Mn substituting for Al in corundum (alumina) (charge 0, spin 2, about C1 symmetry, nucleus: O with 3 Al at 1.83 to 1.95 Å and 1 Mn at 1.97 Å, 1.97 Å from the atom with the most spin) was studied in HSE06, where its principal ¹⁷O hyperfine value (smallest in size) equals -8.77 MHz, its principal ¹⁷O hyperfine value (middle in size) equals -9.37 MHz, its principal ¹⁷O hyperfine value (largest in size) equals -13.2 MHz and its core-polarization part of the isotropic ¹⁷O hyperfine coupling equals 1.89 MHz. Within r2SCAN+rVV10, a surface Zn atom (bonded to 4 O; 1.2 Å below the adsorbate-free surface's top heavy atom; one of 2 alike) beside the adsorbed product of the step O-H* + O-InMe2* → (O)2InMe* + CH4 (earlier: InMe3 binds at O-H and loses Me as CH4) on hydroxylated wurtzite ZnO(0001) (5.6 bridging OH/nm²) (surface coverage 0.92 nm⁻²) (remark: the slab has an unscreened polarization field; the product may have lower forms) is found to have a shortest bond length Zn-O of 1.98 Å and a longest bond length Zn-O of 2.09 Å. The ligand transfer F* + SiHCl(CH3)2 → H* + SiFCl(CH3)2, which hands H to a top Li atom (originally bonded to 5 F) on LiF(100) facet (surface area of 1.18 nm² per cell) was studied in HSE06-D3(BJ)//r2SCAN+rVV10 (remark: not checked against measurements; a surface atom is also pulled from its site), where its reaction energy (from the separated reactants to the adsorbed products, before desorption) equals 2.10 eV. Within HSE06, phosphorus vacancy near the heterointerface of pseudomorphic In0.5Ga0.5As grown on InP(001) (distance from interface 1 into InP = 5.2 Å, 4 bonds to In) (remark: one site in one model; one charge is only metastable; this method missed its lab check; includes rebonding) is found to have a vertical level above valence band of In0.5Ga0.5As (charge +1 to 0) of 1.11 eV, a relaxation energy after the vertical transition (charge +1 to 0) of 0.42 eV, a vertical level above valence band of In0.5Ga0.5As (charge 0 to +1) of 0.36 eV, a relaxation energy after the vertical transition (charge 0 to +1) of 0.33 eV and a mass-weighted displacement ΔQ between the charge states (+1/0) of 7.4 amu^½ Å.